First-principles data

When CaRu2Ga3 (space group Cmcm) is calculated with GGA-PBEsol, the N(E) within ~0.4 eV of EF is 0.570 states/eV per atom.
When Sb at the As position (Sb(As)) in In₅N₂PAs₂ (space group Cm, monoclinic) (1 out of 6) is calculated with optPBE-vdW, the N(E) within ~0.4 eV of EF is 0.063 states/eV per atom.
We ran vdW-DF2 on La₈AgGa₂ (space group C2/m, monoclinic) (remark: doubtful: it includes the strain energy of another functional's geometry) and found that its ΔEf is -0.18 eV per atom.
We ran GGA-PBEsol on the alpha-NaHg(001) surface (5.1 Å slab) (remark: doubtful) and found that its work function is 2.74 eV.
When the Sr₂PbGe₂(100) surface (space group Cmmm, orthorhombic) (4.0 Å slab) is calculated with r2SCAN+rVV10, the work function is 3.48 eV.
We ran HSE on a neutral H interstitial in La3Ru2 (space group R-3c) (30-atom cell) (remark: doubtful: the cells may differ in a second way, such as a distortion that only some of them made, so their differences needn't come from the stated change) and found that its N(E) within ~0.4 eV of EF is 0.429 states/eV per atom.
We ran GGA-PBEsol on the InAl₅(110) surface (space group P4/mmm, tetragonal) (6.3 Å slab) (remark: doubtful) and found that its N(E) within ~0.2 eV of EF is 0.435 states/eV per atom.
When the Y₂NiSi₂(001) surface (space group C2/m, monoclinic) (8.8 Å slab) is calculated with GGA-PBEsol, the work function is 3.08 eV.
We ran HISS+SOC on the (110) surface of La2Ni3Si2 (space group C2/m) (10.4 Å film) and found that its work function is 3.00 eV.
When NbCo2Cu (space group Fm-3m) is calculated with GGA-PBEsol, the lowest q = 0 optical phonon frequency ν_opt (minus sign if imaginary) is 210.0 cm-1.
When the (11-20) surface of La2AgSi3 (space group P-6m2) (4.2 Å film) is calculated with HSE, the work function is 3.37 eV.
When CaPd₂PAs (space group I4mm, tetragonal) is calculated with PET-OMat-S (machine-learned potential), the elastic stiffness coefficient c44 is 36.71 GPa, the Poisson's ratio (Hill) is 0.350, the polycrystalline P-wave velocity is 4.615 km s⁻¹, the shear sound speed (polycrystalline) is 2.218 km s⁻¹ and the Debye temperature from elastic wave velocities is 282.2 K.